Computed values

monoclinic copper germanium sulfide (space group Cc) by PBEsol → E<sub>f</sub> -0.37 eV per atom [measured: formation enthalpy = -213.7 kJ/mol (298 K, EMF)]